We ran transition-state theory on r²SCAN+rVV10 on the reaction O-H* + Ta(NMe2)5 → O-Ta(NMe2)4* + HNMe2 (Ta(NMe2)5 = pentakis(dimethylamido)tantalum) on amorphous Al₂O₃ with 7.2 OH/nm² (1.11 nm² supercell, gas pressure 10 Pa) (remark: this method missed its lab check on sticking probabilities; one patch of a glass that a learned potential made; other bonds change too; the slab has a lower form) and found that its log10 k_r (reverse reaction, k_r in s⁻¹) at 250 °C is 4.5 and its log10 of the reactive uptake coefficient at 250 °C is 0.0.

We ran transition-state theory on optB88-vdW//r²SCAN+rVV10 on the reaction 2 SiC4H11O3* → SiC4H10O3* + C4H10 + SiH2O3* at a full inhibitor layer of butyltrihydroxysilane (bound by Si(nBu)(OH)3 → SiC4H11O3* + ½ H2; 5.4 per nm²) on W(110) (clean surface) (1.48 nm² surface unit cell) (remark: r2SCAN+rVV10 missed its lab check on layers' densities and losses; other bonds change too; the products may lie far above their lowest places) and found that its log10 k_r (reverse reaction, k_r in s⁻¹) at 250 °C is -11.4.

We ran transition-state theory on rev-vdW-DF2//r²SCAN+rVV10 on the reaction [C4H9S]* + RuO4 → [C4H9S]ORuO3* at a full inhibitor layer of butanethiol (bound by BuSH → C4H9S* + ½ H2; 5.6 per nm²) on bare TiN(100) (1.78 nm² cell, gas at 10 Pa) (remark: not checked against measurements; from a constrained structure, not a true saddle; other bonds change too; the reference layer relaxed to a lower form; the top may be a constrained point on the way into the layer; with estimated vibrations) and found that its log10 k_r (reverse reaction, k_r in s⁻¹) at 250 °C is -11.7.

We ran transition-state theory on optB88-vdW//r²SCAN+rVV10 on the reaction HfCl4 → HfCl3* + Cl* at a full inhibitor layer of 2,2,6,6-tetramethyl-3,5-heptanedione (enol) (bound by Hthd → C11H19O2* + ½ H2; 1.3 per nm²) on bare Cu(111) (1.48 nm² cell, gas at 10 Pa) (remark: not checked against measurements; an unconfirmed saddle; includes a rearrangement of the surface; the inhibitors move aside, over an unknown barrier; with estimated vibrations) and found that its log10 k_r (reverse reaction, k_r in s⁻¹) at 250 °C is 8.6 and its log10 of the reactive uptake coefficient at 250 °C is 0.0.

We ran transition-state theory on optB88-vdW//r²SCAN+rVV10 on the reaction Hf(NMe2)4 → HfC8H24N4(H)* (in which the surface's O-H bond parts, with what it took from the surface in brackets; Hf(NMe2)4 = tetrakis(dimethylamido)hafnium) at a full inhibitor layer of aniline (bound by aniline + OH* → C6H6N* + H2O; 4.2 per nm²) on amorphous HfO2 with 6.7 OH per nm² (1.19 nm² cell, gas at 10 Pa) (remark: not checked against measurements; a product has no bond to the surface, and might desorb; one patch of a glass that a learned potential made; with estimated vibrations) and found that its log10 k_r (reverse reaction, k_r in s⁻¹) at 250 °C is 3.3.

We ran transition-state theory on ωB97M-V//r²SCAN+rVV10 on the reaction O-H* + Ir(acac)3 → O-Ir(acac)2* + Hacac (Ir(acac)3 = tris(acetylacetonato)iridium) at a full inhibitor layer of (dimethylamino)trimethylsilane (bound by SiMe3(NMe2) + H* → SiC3H9* + C2H7N; 0.7 per nm²) on SiOCH, modeled as methylated amorphous SiO₂ with 2.8 Si-CH₃ and 1.4 OH per nm² (1.45 nm² supercell, gas pressure 10 Pa) (remark: not checked against measurements; one patch of a glass that a learned potential made; the slab may have a lower form; with estimated vibrations) and found that its log10 k_r (reverse reaction, k_r in s⁻¹) at 250 °C is 4.4, its Arrhenius activation energy of the gaseous product's desorption step, 250 °C is 1.73 eV and its lg(k_des/s⁻¹) for gaseous product desorption, T = 250 °C is 1.2.

When the reaction N-H* + HfCp2Cl2 → N-Hf(C5H5)2Cl* + HCl (HfCp2Cl2 = dichlorobis(cyclopentadienyl)hafnium) on amorphous Si₃N₄ surface with 4.3 NH₂ nm⁻² and 4.3 NH nm⁻² (1.16 nm² supercell, gas pressure 10 Pa) is calculated with transition-state theory on optB88-vdW//r²SCAN+rVV10 (remark: r2SCAN+rVV10 missed its lab check on sticking probabilities; its edge-sharing tetrahedra may be unusually reactive; one patch of a glass that a learned potential made; the adsorbed by-product has given its proton to another atom; the slab has a lower form), the log10 k_r (reverse reaction, k_r in s⁻¹) at 250 °C is 5.4.

We ran transition-state theory on rev-vdW-DF2//r²SCAN+rVV10 on the reaction Hf(NMe2)4 → C8H23HfN4* + H* (by C-H scission; Hf(NMe2)4 = tetrakis(dimethylamido)hafnium) at a full inhibitor layer of ethanol (bound by EtOH → C2H5O* + ½ H2; 4.2 per nm²), less one molecule per cell, on Pt(111) (clean surface) (1.67 nm² supercell, gas pressure 10 Pa) (remark: not checked against measurements; from a constrained structure, not a true saddle; with estimated vibrations) and found that its log10 k_r (reverse reaction, k_r in s⁻¹) at 250 °C is 8.1 and its log10 of the reactive uptake coefficient at 250 °C is 0.0.

When the reaction HfCp(NMe2)3 → C11H22HfN3* + H* (by C-H scission; HfCp(NMe2)3 = (cyclopentadienyl)tris(dimethylamido)hafnium) at a full inhibitor layer of butanethiol (bound by BuSH → C4H9S* + ½ H2; 5.7 per nm²), less one molecule per cell, on Ru(0001) (clean surface) (1.57 nm² supercell, gas pressure 10 Pa) is calculated with transition-state theory on r²SCAN+rVV10 (remark: not checked against measurements; a higher saddle may lie on the way; a product has no bond to the surface, and might desorb; an unconfirmed saddle; with estimated vibrations), the log10 k_r (reverse reaction, k_r in s⁻¹) at 250 °C is -0.4.

When the reaction Mo-[C3H7Si]* + MoCl5 → Mo-MoCl4* + [C3H7Si]Cl at a full inhibitor layer of trichloro(propyl)silane (bound by Si(nPr)Cl3 → SiC3H7* + 3 Cl*; 2.0 per nm²) on Mo(110) (clean surface) (1.54 nm² supercell, gas pressure 10 Pa) is calculated with transition-state theory on optB88-vdW//r²SCAN+rVV10 (remark: not checked against measurements; a higher saddle may lie on the way; from a constrained structure, not a true saddle; other bonds change too; with estimated vibrations), the log10 k_r (reverse reaction, k_r in s⁻¹) at 400 °C is 3.8.

We ran transition-state theory on ωB97M-V//r²SCAN+rVV10 on the reaction O-H* + MoOF4 → O-MoOF3* + HF on hydroxylated monoclinic ZrO₂ (-111) surface with a bridging OH density of 4.5 nm⁻² (1.33 nm² supercell, gas pressure 10 Pa) (remark: r2SCAN+rVV10 missed its lab check on sticking probabilities; a lower path may exist) and found that its log10 k_r (reverse reaction, k_r in s⁻¹) at 250 °C is 3.1 and its log10 of the reactive uptake coefficient at 250 °C is 0.0.

We ran transition-state theory on r²SCAN+rVV10 on the reaction O-H* + Ru(cymene)(chd) → O-Ru(chd)(cymene·H)* (Ru(cymene)(chd) = (1,3-cyclohexadiene)(p-cymene)ruthenium) on native oxide of tungsten, modeled as amorphous WO₃ with 4.1 OH per nm² (1.46 nm² supercell, gas pressure 10 Pa) (remark: this method missed its lab check on sticking probabilities; a lower path may exist; one patch of a glass that a learned potential made) and found that its log10 k_r (reverse reaction, k_r in s⁻¹) at 250 °C is -3.5.

When the reaction N-H* + GeCl4 → N-GeCl3* + HCl on amorphous Si2N2O with 1.7 NH2, 3.4 OH and 3.4 NH per nm² (1.18 nm² cell, gas at 10 Pa) is calculated with transition-state theory on rev-vdW-DF2//r²SCAN+rVV10 (remark: this method missed its lab check on sticking probabilities; its edge-sharing tetrahedra may be unusually reactive; one patch of a glass that a learned potential made; the slab has a lower form), the log10 k_r (reverse reaction, k_r in s⁻¹) at 250 °C is 7.3 and the log10 of the reactive uptake coefficient at 250 °C is -6.3.

When the reaction OH* + aniline → NHPh* + H2O on OH-covered wurtzite CoO(0001) (5.7 bridging OH/nm²) as a model for the native oxide on Co (1.40 nm² supercell, gas pressure 10 Pa) is calculated with transition-state theory on r²SCAN+rVV10 (remark: this method missed its lab check on sticking probabilities), the log10 k_r (reverse reaction, k_r in s⁻¹) at 250 °C is 13.0 and the log10 of the reactive uptake coefficient at 250 °C is -2.1.

When the reaction Ru(chd)(CO)3 → C9H7O3Ru* + H* (by C-H scission; Ru(chd)(CO)3 = tricarbonyl(1,3-cyclohexadiene)ruthenium) on pristine C54-TiSi₂(001) (1.57 nm² supercell, gas pressure 10 Pa) is calculated with transition-state theory on optB88-vdW//r²SCAN+rVV10 (remark: r2SCAN+rVV10 missed its lab check on sticking probabilities; the product is barely a minimum; the slab has a lower form; with estimated vibrations), the log10 k_r (reverse reaction, k_r in s⁻¹) at 250 °C is 10.8.

We ran transition-state theory on optB88-vdW//r²SCAN+rVV10 on the reaction RuO3(OH)* + H2 → (RuO3(OH)·H2)* (with its H-H bond parted) on AlN(0001), with NH2 on three in four of the top Al atoms and NH3 on the rest, carrying the product of N-H* + RuO4 → N-RuO3(OH)* (1.00 nm² supercell, gas pressure 10 Pa) (remark: not checked against measurements; a higher saddle may lie on the way; a structure isn't fully relaxed; the polar slab has an unscreened field; the reference surface relaxed to a lower form; the surface rearranged as it relaxed) and found that its log10 k_r (reverse reaction, k_r in s⁻¹) at 250 °C is -9.7.

When the reaction RuEt(CO)2* + H2 → RuH(CO)2* + C2H6 (with further changes of bonds) on Si(100)-(2×1), with one H on each dimer atom, carrying the product of Si-H* + RuCpEt(CO)2 → Si-RuEt(CO)2* + CpH (1.18 nm² supercell, gas pressure 10 Pa) is calculated with transition-state theory on rev-vdW-DF2//r²SCAN+rVV10 (remark: not checked against measurements; a lower path may exist; other bonds change too), the log10 k_r (reverse reaction, k_r in s⁻¹) at 250 °C is 4.6.